DFT results

compound  space group  system  functional  result
Th₃Tl₅  Cmcm, #63  +0.5% biaxial strain in the (001) plane  r²SCAN  longest center-to-vertex distance in the Th coordination polyhedron 3.635 angstrom; perpendicular strain ε_⊥ along the (001) normal -0.418 %
thorium titanate (ThTi₂O₆)  C2/m, #12  +1% uniaxial strain along [001]  r²SCAN  longest center-to-vertex distance in the Th coordination polyhedron 2.348 angstrom; average strain perpendicular to the loading direction -0.228 %